Calculated properties

amorphous InGaZnO4 of low density (5.24 g/cm³), Zn atom (bonded to 4 O; 3.72 Å from the defect) at an O vacancy (charge 0; the missing O was bonded to 1 Ga and 2 Zn; nearest metals Ga at 1.6 Å, Zn at 1.7 Å, Zn at 2.1 Å, Zn at 2.9 Å and Ga at 3.0 Å) by LAK on r²SCAN geometries (remark: such values missed their lab check; a learned potential made the glass; includes a lasting rearrangement of the glass) → quadrupole coupling C_Q of ⁶⁷Zn 24.5 MHz